Simulation summary

Task: estimate the BLYP result for monoclinic ordered Hf₀.₅Zr₀.₅NbS₄ in P2/m (remark: doubtful: it includes the strain energy of another functional's geometry).
Answer: formation energy -0.86 eV per atom

Task: estimate the SevenNet-0 (machine-learned potential) result for marcasite FeTe2 in Pnnm (remark: doubtful: it includes the strain energy of another functional's geometry).
Answer: formation energy -0.22 eV per atom
In the lab, it shows a formation enthalpy of -17.2 kcal/mol (298 K).

Task: estimate the PBE result for trigonal ordered MgMnSe₀.₅Te₁.₅ in P3m1 (remark: not the ground state).
Answer: formation energy -0.51 eV per atom

Task: estimate the SevenNet-l3i5 (machine-learned potential) result for monoclinic Zn₂SnCdO₄ in C2/m.
Answer: formation energy -1.05 eV per atom

Task: estimate the PBEsol result for In5P2As3 in R3m.
Answer: formation energy -0.19 eV per atom

Q: What does PBEsol give for TlGaTi2S6 in Pmm2?
A: The formation energy is -0.78 eV per atom.

Task: estimate the r2SCAN result for trigonal ordered WS₁.₅Se₀.₅ in P3̄m1 (P-3m1 order with 5% unlike pairs) (remark: doubtful: it includes the strain energy of another functional's geometry).
Answer: formation energy -0.82 eV per atom

Q: What does PBEsol give for rhombohedral ordered Hf₀.₂Zr₀.₈S₂ in R3̄m (remark: doubtful: it includes the strain energy of another functional's geometry)?
A: The formation energy is -1.32 eV per atom.

Task: estimate the PBE result for trigonal AlTlPAs in P3m1.
Answer: formation energy -0.14 eV per atom

Task: estimate the PET-OMAD-S (machine-learned potential) result for NbMoN2 in P63/mmc.
Answer: formation energy -0.93 eV per atom

Q: What does PET-MAD-S 1.6 (machine-learned potential) give for trigonal ordered Si₁.₅Ge₀.₅C in P3m1?
A: The formation energy is 0.08 eV per atom.

Task: estimate the PET-OMat-S (machine-learned potential) result for HfVS4 in P-6m2 (remark: doubtful: it includes the strain energy of another functional's geometry).
Answer: formation energy -1.03 eV per atom

Task: estimate the MACE-MPA-0 (machine-learned potential) result for Y2ScInN4 in R3m.
Answer: formation energy -1.25 eV per atom

Task: estimate the PET-OMat-S (machine-learned potential) result for orthorhombic Pb₃Ge₅ in Pmm2.
Answer: formation energy 0.22 eV per atom

Q: What does LDA give for ScAlB2N4 in P3m1 (remark: doubtful: it includes the strain energy of another functional's geometry)?
A: The formation energy is -0.94 eV per atom.

Q: What does MACE-MPA-0 (machine-learned potential) give for orthorhombic YRbOSe in Pmm2 (remark: doubtful: it relaxed to a cell whose proportions differ from the given one's by over 8%)?
A: The formation energy is -2.04 eV per atom.

Q: What does LDA give for tetragonal HfMoCN in I4̄m2 (remark: doubtful: it includes the strain energy of another functional's geometry)?
A: The formation energy is -0.92 eV per atom.

Q: What does LDA give for orthorhombic AlB₅As₆ in Amm2 (remark: doubtful: it includes the strain energy of another functional's geometry)?
A: The formation energy is 0.51 eV per atom.

Task: estimate the PBEsol result for monoclinic ordered PtRuGe₀.₅Si₁.₅ in Pm.
Answer: formation energy -0.61 eV per atom

Task: estimate the LDA result for CuAlCr4S8 in F-43m (remark: doubtful: it includes the strain energy of another functional's geometry).
Answer: formation energy -0.78 eV per atom

Task: estimate the PBEsol result for trigonal ordered Ta₀.₅Nb₀.₅C in P3̄m1.
Answer: formation energy -0.66 eV per atom

Q: What does PBE give for rhombohedral ordered Ga₀.₅In₀.₅As₀.₅Sb₀.₅ in R3m?
A: The formation energy is -0.14 eV per atom.

Task: estimate the PBE result for Ru5Ni in P-3m1.
Answer: formation energy 0.05 eV per atom

Q: What does r2SCAN+rVV10 give for TiNb3Ru4 in Cmmm (remark: doubtful: it includes the strain energy of another functional's geometry)?
A: The formation energy is -0.37 eV per atom.

Task: estimate the LDA result for orthorhombic NbScLa₂O₇ in Ama2.
Answer: formation energy -3.69 eV per atom

Task: estimate the PET-MAD-S 1.6 (machine-learned potential) result for monoclinic GaIn₂B₃N₆ in Cm.
Answer: formation energy -0.33 eV per atom

Task: estimate the LDA result for ScSi2TaO8 in I-4m2.
Answer: formation energy -3.38 eV per atom

Task: estimate the PBE result for monoclinic NiPtTi₂Si₄ in Pm (remark: doubtful: it includes the strain energy of another functional's geometry).
Answer: formation energy -0.46 eV per atom

Task: estimate the PET-OMat-S (machine-learned potential) result for GaAl5P3As3 in P3m1.
Answer: formation energy -0.52 eV per atom

Task: estimate the LDA result for hexagonal ordered Zr₀.₅Ti₀.₅Ge in P6̄m2 (started as P-6m2).
Answer: formation energy -0.70 eV per atom

Task: estimate the AM05 result for rhombohedral Sn₂Au₃Co₃ in R3̄m (remark: doubtful: it includes the strain energy of another functional's geometry).
Answer: formation energy 0.22 eV per atom

Q: What does vdW-DF give for PdCuAl4 in P4/mmm (remark: doubtful: it includes the strain energy of another functional's geometry)?
A: The formation energy is -0.23 eV per atom.